First-principles data

compound  functional  remark  log10 P_rxn (per collision, T = 100 °C, high-pressure limit)  log10 P_rxn (per collision, T = 200 °C, high-pressure limit)  log10 P_rxn (per collision, T = 300 °C, high-pressure limit)  log10 P_rxn (per collision, T = 400 °C, high-pressure limit)
the gas-phase silylation BBr3 + SiHCl3 → BBr2SiCl3 + HBr  transition-state theory with Eckart tunneling on ωB97M-V//ωB97X-D3(BJ)  not checked against measurements  -27.9  -23.2  -20.1  -17.9
the gas-phase addition VOCl3 + HI → V(OH)Cl3I  transition-state theory with Eckart tunneling on ωB97M-V//ωB97X-D3(BJ)  not checked against measurements; may be far slower at low pressure  -20.2  -16.8  -14.5  -12.9